First-principles data

* ZrSi2 (Cmcm), migration of the phosphorus interstitial, at rest P takes a site of Si and pushes that atom out, at the highest saddle for diffusion in three dimensions, P next to 2 Si and 3 Zr: r²SCAN (remark: rough, from a coarse k-mesh) defect relaxation volume 27.8 Å³
* NH2 adsorbate on a GaAs(100)-(2×2) slab ending in As dimers that each hold one H atom, coverage 0.78 per nm², intact: r2SCAN+rVV10 (remark: not checked against measurements; a self-trapped state could be lower; the gap nearly closes, so it's sensitive to the cell and method; at best metastable, as a reacted form is lower in r2SCAN+rVV10) adsorption energy (negative if bound) -1.06 eV
* amorphous Ga-Zn oxide (Ga:Zn = 5:1), O atom (bonded to 2 Ga and 1 Zn at 1.82 to 2.05 Å), defect-free, quenched sample 8: r²SCAN (remark: such values missed their lab check; a learned potential made the glass; the sign means little, as η is near 1) nuclear quadrupole coupling constant C_Q of ¹⁷O -4.89 MHz, EFG tensor asymmetry 0.97
* the aqueous cleavage of the Si-N bond of Si(NHSiH3)(NH2)2-NH2 (a cluster model of silicon nitride) by HF with HCl, 3 further explicit waters, etchant at 1 mol/L, its parts already together, associative path: ωB97M-V/SMD//B3LYP-D4 (remark: this method missed its lab check) electronic energy of the post-reactive complex measured from the reactants at infinite separation -246.6 kJ mol⁻¹
* HfO2 (Pca21), W_Hf defect, net spin 3 μB at charge -1 and 2 μB at charge -2: r2SCAN + one-dimensional multiphonon theory with HSE06 coupling (remark: one charge is never the lowest (negative U); from an extrapolated curve; such values missed their lab check badly, and real capture can be far faster) direct NMP electron capture cross section, 300 K, charge state -1 2.1e-17 cm²
* a shorted capacitor of polar (Pca21) ZrO2 (001) between W(110) electrodes, 8 cation planes thick, bcc W strained to fit the film, abrupt single-domain model, polarization counted from cubic fluorite, with 1/2 O added for each outermost cation at its top interface, polarized toward the top interface, at the interface that the polarization points away from: r2SCAN+rVV10 (remark: not checked against measurements) number of contacts from film O to electrode W, normalized by interface area 17.5 per nm², shortest distance from a film oxygen atom to an electrode tungsten atom 2.04 Å, interatomic distance averaged over O(film)···W(electrode) contacts 2.16 Å, number of contacts from film Zr to electrode W, normalized by interface area 28.8 per nm², shortest distance from a film zirconium atom to an electrode tungsten atom 2.97 Å, interatomic distance averaged over Zr(film)···W(electrode) contacts 3.44 Å
* hydroxylated α-Al2O3(0001) (15.3 bridging OH/nm²), C atom (in a molecule with no bond to the surface; bonded to 3 H and N; one of 10 alike) of intact adsorbed Ta(NMe2)5, coverage 0.73 per nm²: r2SCAN ΔSCF on r2SCAN+rVV10 geometries (remark: its lab check passed, but had no case like this) C 1s BE (vs. E_vac of the adsorbate-free surface, one-point calibration to experiment) 289.86 eV
* tetragonal SrTiO3, Ir_Ti defect, charge 0, spin 1/2, about C1 symmetry, nucleus: Ir with 6 O at 1.95 to 2.01 Å, part of the defect and with the most spin: r2SCAN on HSE06 geometries (remark: some of the distortion may be the host's own) Voronoi atomic spin population ρ 0.592 electrons
* RuAl (Pm-3m), random distribution of Ni on the Ru sublattice, 11.8 per 100 lattice sites, or 24% of the Ru sites: GGA-PBEsol atomic RMSD from ideal lattice sites 0.04 Å, largest principal strain against the perfect crystal at equal volume, in any cell, uncertain by up to 2 points 0.3 %
* α-quartz SiO2(10-10) with 7.6 vicinal silanols per nm², after replacing 0.8 OH per nm² by Cl, 1.31 nm² cell: r2SCAN+rVV10 (remark: from a provisional projection) pre-modification mean ICOHP of the back bonds to O that survive, at surface Si that becomes bonded to 1 added Cl -9.13 eV, back-bond strength as mean ICOHP after modification, intact Si–O bonds of surface Si bonded to 1 added Cl -9.07 eV
* a-InZnO (In:Zn = 2:1), In atom (bonded to 6 O; 3.81 Å from the defect) at an O vacancy holding two H (charge 0; as two H on metals; the missing O was bonded to 4 In; nearest metals In at 1.9 Å, In at 2.1 Å, In at 2.4 Å, In at 2.6 Å and In at 3.4 Å): LAK on r2SCAN geometries (remark: such values missed their lab check, which had only other elements; a learned potential made the glass) ¹¹⁵In quadrupole coupling C_Q (eQV_zz/h) 222 MHz
* interstitial O atom in the vicinity of the a-Al2O3/a-SiO2 interface, 2.0 Å into the amorphous Al2O3 from interface 1, bonded to 3 Al at charge +2, bonded to 4 Al at charge -2: TASK (remark: one site in one model; shallow levels aren't counted; includes a wider rearrangement of the stack; the defect moves or rebonds away from this site) energetically favored charge state with the Fermi level at the top of the valence band of amorphous Al2O3 1 e, equilibrium charge state at EF = EC in a-Al2O3 -2 e